We ran optB88-vdW//rev-vdW-DF2 on the reaction WF6(g) + 3/4 Si2H6(g) → W(s) + 3/2 SiF4(g) + 9/4 H2(g) (remark: this method missed its lab check, putting depositions too far uphill) and found that its ΔE_rxn (electronic) is -4.90 eV, its thermodynamic driving force as ΔG of reaction at 200 °C, each gas at 1 bar is -5.94 eV, its thermodynamic driving force as ΔG of reaction at 300 °C, each gas at 1 bar is -6.14 eV and its thermodynamic driving force as ΔG of reaction at 400 °C, each gas at 1 bar is -6.34 eV.

When the reaction Ni(EtCp)2(g) + SiH3CH3(g) → NiSi(s) + 2 cyclo[C(CHCH3)CHCHCHCH](g) + 1/2 C2H4(g) + 3 H2(g) is calculated with RPBE//rev-vdW-DF2 (remark: this method missed its lab check, putting depositions too far uphill), the ΔE_rxn (electronic) is 1.01 eV, the thermodynamic driving force as ΔG of reaction at 200 °C, each gas at 1 bar is -1.57 eV, the thermodynamic driving force as ΔG of reaction at 300 °C, each gas at 1 bar is -2.01 eV and the thermodynamic driving force as ΔG of reaction at 400 °C, each gas at 1 bar is -2.47 eV.

When the reaction Ni(EtCp)2(g) + Al(CH3)3(g) → NiAl(s) + 2 cyclo[C(CHCH3)CHCHCHCH](g) + 3/2 C2H4(g) + 5/2 H2(g) is calculated with RPBE//rev-vdW-DF2 (remark: this method missed its lab check, putting depositions too far uphill), the ΔE_rxn (electronic) is 1.32 eV, the thermodynamic driving force as ΔG of reaction at 200 °C, each gas at 1 bar is -1.53 eV, the thermodynamic driving force as ΔG of reaction at 300 °C, each gas at 1 bar is -2.01 eV and the thermodynamic driving force as ΔG of reaction at 400 °C, each gas at 1 bar is -2.50 eV.

When the reaction 2 Ni(CO)4(g) + 3/2 [Al(CH3)3]2(g) → Ni2Al3(s) + 9/2 C2H6(g) + 8 CO(g) is calculated with optB88-vdW//rev-vdW-DF2 (remark: this method missed its lab check, putting depositions too far uphill), the ΔE_rxn (electronic) is 1.38 eV, the thermodynamic driving force as ΔG of reaction at 200 °C, each gas at 1 bar is -3.95 eV, the thermodynamic driving force as ΔG of reaction at 300 °C, each gas at 1 bar is -5.03 eV and the thermodynamic driving force as ΔG of reaction at 400 °C, each gas at 1 bar is -6.07 eV.

We ran optB88-vdW//rev-vdW-DF2 on the reaction 13/3 Al(CH3)3(g) + ZrF4(g) → ZrAl3(s) + 4/3 AlF3(g) + 13/2 C2H6(g) (remark: this method missed its lab check, putting depositions too far uphill) and found that its ΔE_rxn (electronic) is -3.96 eV, its thermodynamic driving force as ΔG of reaction at 200 °C, each gas at 1 bar is -3.38 eV, its thermodynamic driving force as ΔG of reaction at 300 °C, each gas at 1 bar is -3.37 eV and its thermodynamic driving force as ΔG of reaction at 400 °C, each gas at 1 bar is -3.33 eV.

When the reaction Ti(CH3)2Cp2(g) + 1/2 Si2H6(g) → TiSi(s) + 16/7 CpH(g) + 3/2 H2(g) + 4/7 CH4(g) is calculated with optB88-vdW//rev-vdW-DF2 (remark: this method missed its lab check, putting depositions too far uphill), the ΔE_rxn (electronic) is 0.72 eV, the thermodynamic driving force as ΔG of reaction at 200 °C, each gas at 1 bar is -1.19 eV, the thermodynamic driving force as ΔG of reaction at 300 °C, each gas at 1 bar is -1.55 eV and the thermodynamic driving force as ΔG of reaction at 400 °C, each gas at 1 bar is -1.91 eV.

When the reaction Ir(CH2CHCHCH2)Cp(g) → Ir(s) + 9/2 C2H2(g) + H2(g) is calculated with rev-vdW-DF2 (remark: this method missed its lab check, putting depositions too far uphill), the ΔE_rxn (electronic) is 8.86 eV, the thermodynamic driving force as ΔG of reaction at 200 °C, each gas at 1 bar is 4.81 eV, the thermodynamic driving force as ΔG of reaction at 300 °C, each gas at 1 bar is 4.08 eV and the thermodynamic driving force as ΔG of reaction at 400 °C, each gas at 1 bar is 3.35 eV.

When the reaction NiCp2(g) + 20 N2O(g) → Ni(s) + 10 CO2(g) + 5 H2(g) + 20 N2(g) is calculated with r2SCAN+rVV10//rev-vdW-DF2 (remark: this method missed its lab check, putting depositions too far uphill), the ΔE_rxn (electronic) is -48.76 eV, the thermodynamic driving force as ΔG of reaction at 200 °C, each gas at 1 bar is -59.77 eV, the thermodynamic driving force as ΔG of reaction at 300 °C, each gas at 1 bar is -61.72 eV and the thermodynamic driving force as ΔG of reaction at 400 °C, each gas at 1 bar is -63.71 eV.

We ran rev-vdW-DF2 on the reaction Rh(CH2CHCH2)(CO)2(g) + 3 HCOOH(g) → Rh(s) + 8 CO(g) + 11/2 H2(g) (remark: this method missed its lab check, putting depositions too far uphill) and found that its ΔE_rxn (electronic) is 8.44 eV, its thermodynamic driving force as ΔG of reaction at 200 °C, each gas at 1 bar is 0.87 eV, its thermodynamic driving force as ΔG of reaction at 300 °C, each gas at 1 bar is -0.41 eV and its thermodynamic driving force as ΔG of reaction at 400 °C, each gas at 1 bar is -1.68 eV.

We ran rev-vdW-DF2 on the reaction Ru(C6H6)(chd)(g) + 31/3 O3(g) → Ru(s) + 12 CO2(g) + 7 H2O(g) (chd: 1,3-cyclohexadiene) (remark: this method missed its lab check, putting depositions too far uphill) and found that its ΔE_rxn (electronic) is -78.71 eV, its thermodynamic driving force as ΔG of reaction at 200 °C, each gas at 1 bar is -83.43 eV, its thermodynamic driving force as ΔG of reaction at 300 °C, each gas at 1 bar is -84.51 eV and its thermodynamic driving force as ΔG of reaction at 400 °C, each gas at 1 bar is -85.58 eV.

When the reaction Pt(CH3)2(cod)(g) + 10 (CH3)2NNH2(g) → Pt(s) + 10 CH3NCH2(g) + 10 HCN(g) + 19 H2(g) (cod: 1,5-cyclooctadiene) is calculated with r2SCAN+rVV10//rev-vdW-DF2 (remark: this method missed its lab check, putting depositions too far uphill), the ΔE_rxn (electronic) is 22.21 eV, the thermodynamic driving force as ΔG of reaction at 200 °C, each gas at 1 bar is -2.42 eV, the thermodynamic driving force as ΔG of reaction at 300 °C, each gas at 1 bar is -6.45 eV and the thermodynamic driving force as ΔG of reaction at 400 °C, each gas at 1 bar is -10.53 eV.

When the reaction 1/2 [ScI3]2(g) + 5/2 SiH3N(CH3)2(g) → ScSi(s) + 5/2 CH3NCH2(g) + 3/2 SiI2(g) + 5 H2(g) is calculated with rev-vdW-DF2 (remark: this method missed its lab check, putting depositions too far uphill), the ΔE_rxn (electronic) is 6.60 eV, the thermodynamic driving force as ΔG of reaction at 200 °C, each gas at 1 bar is 2.26 eV, the thermodynamic driving force as ΔG of reaction at 300 °C, each gas at 1 bar is 1.49 eV and the thermodynamic driving force as ΔG of reaction at 400 °C, each gas at 1 bar is 0.72 eV.

We ran RPBE//rev-vdW-DF2 on the reaction 6 Ni(s) + B2H6(g) → 2 Ni3B(s) + 3 H2(g) (remark: not checked against measurements) and found that its ΔE_rxn (electronic) is -1.72 eV, its thermodynamic driving force as ΔG of reaction at 200 °C, each gas at 1 bar is -3.13 eV, its thermodynamic driving force as ΔG of reaction at 300 °C, each gas at 1 bar is -3.34 eV and its thermodynamic driving force as ΔG of reaction at 400 °C, each gas at 1 bar is -3.57 eV.

When the reaction TiF4(g) + 4/3 NH3(g) → TiN(s) + 1/6 N2(g) + 4 HF(g) is calculated with r2SCAN+rVV10//rev-vdW-DF2 (remark: this method missed its lab check, putting depositions too far uphill), the ΔE_rxn (electronic) is 3.20 eV, the thermodynamic driving force as ΔG of reaction at 200 °C, each gas at 1 bar is 2.05 eV, the thermodynamic driving force as ΔG of reaction at 300 °C, each gas at 1 bar is 1.84 eV and the thermodynamic driving force as ΔG of reaction at 400 °C, each gas at 1 bar is 1.62 eV.

We ran optB88-vdW//rev-vdW-DF2 on the reaction Mo(acac)3(g) + 3/2 CH3CH(CH3)OH(g) → Mo(s) + 3/2 CH3C(CH3)O(g) + 6 C2H4(g) + 3 CO2(g) (acac: acetylacetonate) (remark: this method missed its lab check, putting depositions too far uphill) and found that its ΔE_rxn (electronic) is 5.70 eV, its thermodynamic driving force as ΔG of reaction at 200 °C, each gas at 1 bar is -0.95 eV, its thermodynamic driving force as ΔG of reaction at 300 °C, each gas at 1 bar is -2.20 eV and its thermodynamic driving force as ΔG of reaction at 400 °C, each gas at 1 bar is -3.44 eV.

When the gas-to-solid reaction forming one MoSi2(s) from Mo(C6H6)2(g) and 4 SiH2I2(g), with 2 C6H6(g), 2 SiI4(g) and 4 H2(g) as by-products is calculated with r2SCAN+rVV10//rev-vdW-DF2 (remark: this method missed its lab check, putting depositions too far uphill), the ΔE_rxn (electronic) is -3.19 eV, the thermodynamic driving force as ΔG of reaction at 200 °C, each gas at 1 bar is -4.62 eV, the thermodynamic driving force as ΔG of reaction at 300 °C, each gas at 1 bar is -4.89 eV and the thermodynamic driving force as ΔG of reaction at 400 °C, each gas at 1 bar is -5.18 eV.

We ran r2SCAN+rVV10//rev-vdW-DF2 on the reaction 1/2 [Cu(Me-amd)]2(g) + HCOOH(g) → Cu(s) + HMe-amd(g) + CO2(g) + 1/2 H2(g) (HMe-amd: N,N'-dimethylacetamidine, Me-amd: N,N'-dimethylacetamidinate) (remark: this method missed its lab check, putting depositions too far uphill) and found that its ΔE_rxn (electronic) is -0.81 eV, its thermodynamic driving force as ΔG of reaction at 200 °C, each gas at 1 bar is -1.58 eV, its thermodynamic driving force as ΔG of reaction at 300 °C, each gas at 1 bar is -1.73 eV and its thermodynamic driving force as ΔG of reaction at 400 °C, each gas at 1 bar is -1.87 eV.

We ran rev-vdW-DF2 on the reaction 2 Co(iPr-amd)2(g) + 1/2 Si2Cl6(g) → Co2Si(s) + 7/2 CH3CH(CH3)NC(CH3)NC(CH3)CH3(g) + CH3CHCH2(g) + 1/2 CH3CN(g) + 3 HCl(g) + 1/2 NH3(g) (iPr-amd: N,N'-diisopropylacetamidinate) (remark: this method missed its lab check, putting depositions too far uphill) and found that its ΔE_rxn (electronic) is 2.46 eV, its thermodynamic driving force as ΔG of reaction at 200 °C, each gas at 1 bar is -3.12 eV, its thermodynamic driving force as ΔG of reaction at 300 °C, each gas at 1 bar is -4.14 eV and its thermodynamic driving force as ΔG of reaction at 400 °C, each gas at 1 bar is -5.16 eV.

When the reaction Ni(Me-amd)2(g) → Ni(s) + 7/2 C(s) + 2 N2(g) + 9/2 CH4(g) (Me-amd: N,N'-dimethylacetamidinate) is calculated with optB88-vdW//rev-vdW-DF2 (remark: this method missed its lab check, putting depositions too far uphill), the ΔE_rxn (electronic) is -3.75 eV, the thermodynamic driving force as ΔG of reaction at 200 °C, each gas at 1 bar is -7.54 eV, the thermodynamic driving force as ΔG of reaction at 300 °C, each gas at 1 bar is -8.24 eV and the thermodynamic driving force as ΔG of reaction at 400 °C, each gas at 1 bar is -8.92 eV.

When the reaction of TiF4(g) with 2 Si2Cl6(g) and 6 H2(g) to give TiSi2(s), 2 SiF2(g) and 12 HCl(g) is calculated with r2SCAN+rVV10//rev-vdW-DF2 (remark: this method missed its lab check, putting depositions too far uphill), the ΔE_rxn (electronic) is 12.03 eV, the thermodynamic driving force as ΔG of reaction at 200 °C, each gas at 1 bar is 8.15 eV, the thermodynamic driving force as ΔG of reaction at 300 °C, each gas at 1 bar is 7.37 eV and the thermodynamic driving force as ΔG of reaction at 400 °C, each gas at 1 bar is 6.60 eV.

When the reaction 5 TiCpCl3(g) + 24 SiH2Cl2(g) → Ti5Si3(s) + 5 CpH(g) + 21 SiHCl3(g) + 11 H2(g) is calculated with optB88-vdW//rev-vdW-DF2 (remark: this method missed its lab check, putting depositions too far uphill), the ΔE_rxn (electronic) is 6.16 eV, the thermodynamic driving force as ΔG of reaction at 200 °C, each gas at 1 bar is 2.45 eV, the thermodynamic driving force as ΔG of reaction at 300 °C, each gas at 1 bar is 1.76 eV and the thermodynamic driving force as ΔG of reaction at 400 °C, each gas at 1 bar is 1.06 eV.

We ran RPBE//rev-vdW-DF2 on the net deposition reaction HfCl4 (g) + 8 SiH3Cl (g) -> HfSi2 (s) + 6 SiCl2 (g) + 12 H2 (g) (remark: this method missed its lab check, putting depositions too far uphill) and found that its ΔE_rxn (electronic) is 8.92 eV, its thermodynamic driving force as ΔG of reaction at 200 °C, each gas at 1 bar is 3.08 eV, its thermodynamic driving force as ΔG of reaction at 300 °C, each gas at 1 bar is 2.00 eV and its thermodynamic driving force as ΔG of reaction at 400 °C, each gas at 1 bar is 0.91 eV.

We ran optB88-vdW//rev-vdW-DF2 on the reaction Ni(EtCp)2(g) + 2/3 Si3H8(g) → NiSi2(s) + EtCpH(g) + cyclo[C(CHCH3)CHCHCHCH](g) + 8/3 H2(g) (EtCpH: 1-ethylcyclopentadiene) (remark: this method missed its lab check, putting depositions too far uphill) and found that its ΔE_rxn (electronic) is -1.00 eV, its thermodynamic driving force as ΔG of reaction at 200 °C, each gas at 1 bar is -2.81 eV, its thermodynamic driving force as ΔG of reaction at 300 °C, each gas at 1 bar is -3.15 eV and its thermodynamic driving force as ΔG of reaction at 400 °C, each gas at 1 bar is -3.49 eV.

When the reaction Zr(CH3O)(MeCp)2(CH3)(g) + 2 SiH3N(CH3)2(g) → ZrSi2(s) + MeCpH(g) + cyclo[C(CH2)CHCHCHCH](g) + 2 CH3NCH2(g) + 1/2 C2H4(g) + HCHO(g) + 5 H2(g) (MeCpH: 1-methylcyclopentadiene) is calculated with rev-vdW-DF2 (remark: this method missed its lab check, putting depositions too far uphill), the ΔE_rxn (electronic) is 7.18 eV, the thermodynamic driving force as ΔG of reaction at 200 °C, each gas at 1 bar is 1.60 eV, the thermodynamic driving force as ΔG of reaction at 300 °C, each gas at 1 bar is 0.62 eV and the thermodynamic driving force as ΔG of reaction at 400 °C, each gas at 1 bar is -0.36 eV.

We ran RPBE//rev-vdW-DF2 on the reaction 3 HfCl4(g) + 9/2 N2H4(g) → Hf3N4(s) + 3/2 N2(g) + 12 HCl(g) + 2 NH3(g) (remark: this method missed its lab check, putting depositions too far uphill) and found that its ΔE_rxn (electronic) is 4.09 eV, its thermodynamic driving force as ΔG of reaction at 200 °C, each gas at 1 bar is -1.94 eV, its thermodynamic driving force as ΔG of reaction at 300 °C, each gas at 1 bar is -2.89 eV and its thermodynamic driving force as ΔG of reaction at 400 °C, each gas at 1 bar is -3.86 eV.

When the reaction Hf(CH3)2Cp2(g) + 4 SiH3Cl(g) → HfSi(s) + 2 SiCl2(g) + 6 C2H4(g) + SiH4(g) is calculated with RPBE//rev-vdW-DF2 (remark: this method missed its lab check, putting depositions too far uphill), the ΔE_rxn (electronic) is 2.88 eV, the thermodynamic driving force as ΔG of reaction at 200 °C, each gas at 1 bar is 0.04 eV, the thermodynamic driving force as ΔG of reaction at 300 °C, each gas at 1 bar is -0.60 eV and the thermodynamic driving force as ΔG of reaction at 400 °C, each gas at 1 bar is -1.22 eV.

When the reaction 1/2 [CoCl2]2(g) + 1/2 Si2H6(g) → Co(s) + SiCl2(g) + 3/2 H2(g) is calculated with rev-vdW-DF2 (remark: this method missed its lab check, putting depositions too far uphill), the ΔE_rxn (electronic) is -0.97 eV, the thermodynamic driving force as ΔG of reaction at 200 °C, each gas at 1 bar is -1.82 eV, the thermodynamic driving force as ΔG of reaction at 300 °C, each gas at 1 bar is -1.97 eV and the thermodynamic driving force as ΔG of reaction at 400 °C, each gas at 1 bar is -2.13 eV.